Simulation summary

Within r2SCAN+rVV10//rev-vdW-DF2, the reaction CCHCHCC* → CCHCHC* + C* on Ir(211) (remark: the same calculation in rev-vdW-DF2 missed its lab check; the barrier may be too low, as DFT didn't follow the whole path) is found to have an energy barrier for the surface reaction from the adsorbed initial state of 1.35 eV.

A surface O atom (bonded to 5 Al; 2.1 Å below the adsorbate-free surface's top heavy atom; one of 3 alike) beside the adsorbed product of the step SiMe2(NMe2)2 → SiMe2(NMe2)* + NMe2* on bare, unpassivated (0001) surface of the α polymorph of Al2O3 (at a coverage of 0.73/nm²) was studied in HSE06 ΔSCF on r2SCAN+rVV10 geometries (remark: its lab check passed, but had no case like this; the product may have lower forms), where its O 1s core-level binding energy (CLBE, from the surface's pre-adsorption vacuum level, aligned to one measured peak) equals 535.78 eV and its oxygen 1s core-electron binding energy shift (ΔCEBE) from the same level in the substrate equals 0.55 eV.

one Ag atom adsorbed on 2% biaxially tensile-strained free-standing monolayer h-BN with a single B vacancy was studied in RPBE on r2SCAN+rVV10 geometries (remark: the same calculation in r2SCAN+rVV10 missed its lab check), where its binding strength at the deepest site, measured from the isolated atom (positive if bound) equals 2.89 eV, its energy at the top of the pass-through barrier, relative to the atom far from the sheet equals -1.71 eV, its energy change from an adatom on the pristine sheet to the most stable site equals -3.10 eV and its energy change from an adatom on the pristine sheet to the transition state for crossing the sheet equals -1.92 eV.

Mg_Zn in ZnInGaO4 (IGZO) (R3m) (1 × 10²⁰ neutral defects per cm³, ordered configuration, averaged over crystal directions) was studied in PBEsol (partly with r2SCAN force constants) + T-matrix and Boltzmann transport (remark: the same calculation in r2SCAN missed its lab check; the real, disordered material conducts heat much less well; probably a little high, from the phonon mesh), where its suppression of the phonon thermal conductivity at 300 K equals 5.3 % and its thermal resistivity increment ΔW (300 K) equals 2.4 m K/kW.

H diffusing outward at the W(110) surface (from the preferred subsurface site in the top 2.15 Å to the preferred adsorption site, at 1.8 H atoms per nm²) was studied in RPBE on rescaled rev-vdW-DF2 geometries, where its overall activation energy (no ZPE) equals 0.04 eV.

Hf0.5Zr0.5O2, tetragonal, S.G. P42/nmc, 6.25% of cation sites occupied by Ge (coherent with the (001) plane of the polar phase at -2% biaxial strain, in its own most stable orientation, one SQS supercell (Hf15Zr15Ge2O64)) was studied in PBEsol (remark: not checked against measurements), where its computed band-gap energy (counting any defect levels) equals 4.15 eV.

Within r2SCAN + spin-orbit coupling, TaIr intermetallic (Pmma) (r²SCAN geometry, b < c < a setting) is found to have an average Fermi velocity of 4.92 ×10⁵ m/s.

the NiSi2(110)/wz-AlN(0001)/NiSi2(110) stack in short circuit (8 cation planes thick, fluorite-type NiSi2 strained to fit the film, abrupt single-domain model, at the interface that the polarization points away from) was studied in r2SCAN+rVV10 (remark: not checked against measurements; an electrode reconstructed), where its distance between the film's outermost cation plane and the first electrode plane equals 2.49 Å, its Δz_buckling (first electrode layer) equals 0.64 Å, its electrode Bader charge (half nearest the interface) equals 6.09 e/nm², its average net Bader charge of the outermost N in the film equals -2.32 e and its z(outermost N) − z(outermost cations) in the film (z pointing outward) equals 0.62 Å.

Within PBEsol ΔSCF on r2SCAN+rVV10 geometries, a C atom (in a molecule with no bond to the surface; bonded to 3 H and S) of intact adsorbed MeSO3H on SiO2(101) (α-cristobalite, single SiOH: 4.9 nm⁻²) (at a coverage of 0.61/nm²) (remark: not checked against measurements) is found to have a C 1s CLS (ref.: C bonded to 3 H and S in MeSO3H gas) of -0.89 eV.

H migration by the interstitial mechanism in MnP-type NiSi (Pnma) (path: the lowest for long-range travel along one line) was studied in PBEsol (remark: not checked against measurements), where its migration barrier equals 0.35 eV, its migration volume (positive if pressure raises the barrier) equals 1.6 Å³, its strain derivative of the migration barrier for biaxial strain in the (001) plane (tensile positive) equals 11 meV/% and its strain derivative of the migration barrier for uniaxial stress along [100] (tensile strain positive) equals 21 meV/%.

Within PBEsol, the band of the Mo-N stretch of N bonded to Mo and Si (mixed with the twist of NH2 bonded to two Si; one mode per cell) at the reacting site before the step N-MoCl4* + NH3 → N-MoCl3(NH2)* + HCl (earlier: MoCl5 binds at N-H and loses Cl as HCl; one surface proton had also moved) on β-Si3N4(0001) with 6.0 NH2 and 6.0 NH per nm² (1.5 nm² cell) (remark: not checked against measurements) is found to have an IR intensity per cell with the field normal to the surface of 130 km/mol.

the electron-induced loss of a singly charged hydrogen cation from gas-phase SiH2Br2 leaving neutral SiHBr2 and 2 free electrons was studied in r2SCAN-D4//ωB97X-D3(BJ) (remark: not checked against measurements), where its reaction threshold energy from thermochemistry at 0 K equals 17.19 eV.

Within RPBE//rev-vdW-DF2, SiH2(ads) → SiH(ads) + H(ads) on Si-terminated Mo5Si3(110) is found to have an energy barrier for the surface reaction from the adsorbed initial state of 0.24 eV.

Ce(C3H3O4)(OH)(H2O)6²⁺ (aq) (square antiprismatic, singlet, ligand bound by 1 carboxyl O, protonated at carboxyl O; ligand, in any protonation state: malonate) was studied in B3LYP-D4/C-PCM with 12 explicit outer waters, where its Ce–O(ligand carboxyl) bond distance (mean) equals 2.309 Å, its mean Ce–OH bond distance equals 2.057 Å, its mean Ce–O(water) bond distance equals 2.508 Å, its number of solute–outer water hydrogen bonds with the solute as donor equals 10 and its number of H-bonds accepted from outer-shell waters equals 1.

Within transition-state theory on ωB97M-V//r2SCAN+rVV10, the reaction O-H* + HfCp(OMe)3 → O-Hf(C5H5)(OMe)2* + MeOH (HfCp(OMe)3 = (cyclopentadienyl)trimethoxohafnium) on amorphous Ta2O5 with 4.7 OH per nm² (1.27 nm² cell, gas at 10 Pa) (remark: r2SCAN+rVV10 missed its lab check on sticking probabilities; includes a rearrangement of the surface; one patch of a glass that a learned potential made; the slab has a lower form; with estimated vibrations) is found to have an Arrhenius activation energy of the reaction from the adsorbed state at 250 °C of 0.70 eV and a log10 of the first-order rate constant for reaction of the adsorbed species, in s⁻¹, at 250 °C of 7.4.

Within RPBE//rev-vdW-DF2, acac adlayer/CoAl(110) (Al/Co termination) (1.6 nm² cell, acac: acetylacetonate) (remark: not checked against measurements; the program warned about an electronic state) is found to have a mean formation energy per adsorbate at 0.6 per nm², referenced to CH4(g), H2O(g) and H2(g) of 6.17 eV and a mean formation energy per adsorbate at 1.9 per nm², referenced to CH4(g), H2O(g) and H2(g) of 6.26 eV.